First-principles data

Compound	Space group	Case	observed	Theory	Remark	Result
spinel cadmium gallate	-	-	formation enthalpy = -1355 kJ/mol (298 K)	BEEF-vdW	-	E_form -1.7 eV atom⁻¹
tetragonal AuLaCa2Ba	P4/mmm	-	-	MACE-MPA-0 (machine-learned potential)	-	Hill shear modulus 10.58 GPa; Young's modulus (Voigt–Reuss–Hill average) 27.51 GPa; elastic stiffness c11 36.04 GPa; elastic stiffness c12 10.37 GPa; elastic stiffness c13 15.05 GPa; elastic stiffness c33 60.62 GPa
tetragonal InLa5	P4/mmm	-	-	SevenNet-0 (machine-learned potential)	doubtful: it relaxed to a cell whose proportions differ from the given one's by over 8%	V/N 35 Å³ per atom
tetragonal TiHf3Zr4Ge4	I-42m	using the Zr4TiNb3Ge4 cell parameters	-	PET-MAD-S 1.6 (machine-learned potential)	-	lowest ω_opt(Γ) (< 0 if imaginary) 73.44 1/cm
LiCuS	P-6m2	-	-	PET-OMat-S (machine-learned potential)	-	lowest ω_opt(Γ) (< 0 if imaginary) 114.5 1/cm
cubic double perovskite MnSr2TeO6	-	-	-	r2SCAN	not the ground state	conduction-band effective mass 0.34 mₑ
TiTaMnPt	F-43m	-	-	AM05	-	V/N 15 Å³ per atom
monoclinic Al3Hf6CN2	C2/m	-	-	PET-OMat-S (machine-learned potential)	-	E_form -1.0 eV atom⁻¹